According to ωB97M-V/SMD//B3LYP-D4, the second transition state (TS2) for breaking the Si-N bond of the Si3N4 model cluster SiF$_3$-N(SiH$_3$)$_2$ with H$_3$PO$_4$ in water (2 further explicit waters, etchant at 1 mol/L, associative path; at this point: H transfer) has a Si-N Wiberg bond order (bond to the leaving group) of 0.75, an intrinsic atomic orbital charge on the central Si of 1.97 e and an intrinsic atomic orbital charge on the leaving N of -1.33 e.

According to ωB97M-V/SMD//B3LYP-D4, the third intermediate in the aqueous cleavage of the Si-N bond of SiF3-N(CH3)2 (a cluster model of SiCN) by OH⁻ (3 further explicit waters, etchant at 1 mol/L, associative path; at this point: adduct) has a Si-N Wiberg bond order (bond to the leaving group) of 0.37, an intrinsic atomic orbital charge on the central Si of 1.95 e, an intrinsic atomic orbital charge on the leaving N of -0.48 e and a Si-O Wiberg bond order (new bond) of 0.91.

At the ωB97M-V/SMD//B3LYP-D4 level, the sixth intermediate in the aqueous cleavage of the Si-N bond of Si(NH2)3-N(SiH3)2 (a cluster model of silicon nitride) by water (helped by H3PO4) (3 further explicit waters, etchant at 1 mol/L, associative path; at this point: adduct) shows a Si-N Wiberg bond order (bond to the leaving group) of 0.45, an intrinsic atomic orbital charge on the central Si of 1.72 e and an intrinsic atomic orbital charge on the leaving N of -1.10 e.

According to ωB97M-V/SMD//B3LYP-D4, the fourth transition state in the aqueous cleavage of the Si-N bond of SiF3-N(SiH3)2 (a cluster model of silicon nitride) by water (4 further explicit waters, in pure water, associative path; at this point: Si-N breaks) has a Si-N Wiberg bond order (bond to the leaving group) of 0.15, an intrinsic atomic orbital charge on the central Si of 2.07 e and an intrinsic atomic orbital charge on the leaving N of -1.16 e.

At the ωB97M-V/SMD//B3LYP-D4 level, the second transition state in the aqueous cleavage of the Si-N bond of SiF3-N(SiH3)2 (a cluster model of silicon nitride) by HF (2 further explicit waters, etchant at 1 mol/L, associative path; at this point: 2 H transfers) shows a Si-N Wiberg bond order (bond to the leaving group) of 0.61, an intrinsic atomic orbital charge on the central Si of 2.02 e and an intrinsic atomic orbital charge on the leaving N of -1.23 e.

According to ωB97M-V/SMD//B3LYP-D4, the second intermediate in the aqueous cleavage of the Si-N bond of Si(NH$_2$)$_3$-NH$_2$ (a cluster model of silicon nitride) by F⁻ (6 further explicit waters, etchant at 1 mol/L, associative path; at this point: adduct) has a Si-N Wiberg bond order (bond to the leaving group) of 0.42, an intrinsic atomic orbital charge on the central Si of 1.77 e, an intrinsic atomic orbital charge on the leaving N of -0.78 e and a Si-F Wiberg bond order (new bond) of 0.47.

At the ωB97M-V/SMD//B3LYP-D4 level, the second intermediate in the aqueous cleavage of the Si-N bond of SiF3-NHSi(OH)3 (a cluster model of silicon nitride) by water (helped by H3PO4) (3 further explicit waters, etchant at 1 mol/L, associative path; at this point: adduct) shows a Si-N Wiberg bond order (bond to the leaving group) of 0.48, an intrinsic atomic orbital charge on the central Si of 2.02 e, an intrinsic atomic orbital charge on the leaving N of -0.98 e and a Si-O Wiberg bond order (new bond) of 0.64.

At the ωB97M-V/SMD//B3LYP-D4 level, the first TS on the Si–N cleavage pathway for attack of H$_3$PO$_4$ together with H$_3$O⁺ on the SiCN model cluster Si(CH$_3$)(OH)$_2$-NHSiH$_3$ in water (3 further explicit waters, etchant at 1 mol/L, its parts already together, associative path; at this point: Si-O forms) shows a Si-N Wiberg bond order (bond to the leaving group) of 0.53, an intrinsic atomic orbital charge on the central Si of 1.77 e, an intrinsic atomic orbital charge on the leaving N of -0.93 e and a Si-O Wiberg bond order (forming bond) of 0.15.

At the ωB97M-V/SMD//B3LYP-D4 level, the third transition state for Si–N bond cleavage by aqueous HF$_2$⁻ in the silicon nitride cluster model SiF$_3$-NHSi(NH$_2$)$_3$ (3 further explicit waters, etchant at 1 mol/L, associative path; at this point: H transfer) shows a Si-N Wiberg bond order (bond to the leaving group) of 0.46, an intrinsic atomic orbital charge on the central Si of 1.98 e and an intrinsic atomic orbital charge on the leaving N of -1.03 e.

According to ωB97M-V/SMD//B3LYP-D4, the first transition state for breaking the Si-N bond between Si(NH$_2$)$_3$ and NH$_2$ in a SiN cluster model by F⁻ in aqueous solution (1 further explicit water, etchant at 1 mol/L, associative path; at this point: Si-F forms) has a Si-N Wiberg bond order (bond to the leaving group) of 0.76, an intrinsic atomic orbital charge on the central Si of 1.72 e, an intrinsic atomic orbital charge on the leaving N of -1.06 e and a Si-F Wiberg bond order (forming bond) of 0.19.

According to ωB97M-V/SMD//B3LYP-D4, the second saddle point for aqueous scission of the Si-N bond in Si(NH$_2$)F$_2$-N(SiH$_3$)$_2$ by OH⁻ in the presence of N(CH$_3$)$_4$⁺ (silicon nitride cluster model) (3 further explicit waters, etchant at 1 mol/L, its parts already together, associative path; at this point: Si-O forms and 2 H transfers) has a Si-N Wiberg bond order (bond to the leaving group) of 0.70, an intrinsic atomic orbital charge on the central Si of 1.87 e, an intrinsic atomic orbital charge on the leaving N of -1.31 e and a Si-O Wiberg bond order (forming bond) of 0.07.

According to ωB97M-V/SMD//B3LYP-D4, the first intermediate in the aqueous cleavage of the Si-N bond of Si(OSiH3)(NH2)2-NHSiH3 (a cluster model of silicon oxynitride) by HF2⁻ with NH4⁺ (3 further explicit waters, etchant at 1 mol/L, its parts already together, associative path; at this point: adduct) has a Si-N Wiberg bond order (bond to the leaving group) of 0.76, an intrinsic atomic orbital charge on the central Si of 1.80 e, an intrinsic atomic orbital charge on the leaving N of -1.18 e and a Si-F Wiberg bond order (new bond) of 0.46.

According to ωB97M-V/SMD//B3LYP-D4, the first intermediate in the aqueous cleavage of the Si-N bond of Si(NHSiH3)2(NH2)-NHSiH3 (a cluster model of silicon nitride) by HF with H3PO4 (3 further explicit waters, etchant at 1 mol/L, its parts already together, associative path; at this point: adduct) has a Si-N Wiberg bond order (bond to the leaving group) of 0.67, an intrinsic atomic orbital charge on the central Si of 1.75 e, an intrinsic atomic orbital charge on the leaving N of -1.14 e and a Si-F Wiberg bond order (new bond) of 0.44.

At the ωB97M-V/SMD//B3LYP-D4 level, the first transition state for Si–N bond cleavage in SiF$_3$-NHBH$_2$ (SiBN cluster model) by HF in water (3 further explicit waters, etchant at 1 mol/L, associative path; at this point: Si-F forms and 2 H transfers) shows a Si-N Wiberg bond order (bond to the leaving group) of 0.76, an intrinsic atomic orbital charge on the central Si of 2.07 e, an intrinsic atomic orbital charge on the leaving N of -0.99 e and a Si-F Wiberg bond order (forming bond) of 0.12.

At the ωB97M-V/SMD//B3LYP-D4 level, TS-1 of the aqueous Si–N bond cleavage of Si(NH$_2$)(OH)$_2$–NHSiH$_3$ (cluster representing Si3N4) by HF$_2$⁻ with NH$_4$⁺ (3 further explicit waters, etchant at 1 mol/L, its parts already together, associative path; at this point: Si-F forms) shows a Si-N Wiberg bond order (bond to the leaving group) of 0.80, an intrinsic atomic orbital charge on the central Si of 1.87 e, an intrinsic atomic orbital charge on the leaving N of -1.20 e and a Si-F Wiberg bond order (forming bond) of 0.08.

According to ωB97M-V/SMD//B3LYP-D4, the first intermediate in the aqueous cleavage of the Si-N bond of Si(NH2)F2-NHSiH3 (a cluster model of silicon nitride) by H2F3⁻ (3 further explicit waters, etchant at 1 mol/L, associative path; at this point: adduct) has a Si-N Wiberg bond order (bond to the leaving group) of 0.74, an intrinsic atomic orbital charge on the central Si of 1.92 e and an intrinsic atomic orbital charge on the leaving N of -1.17 e.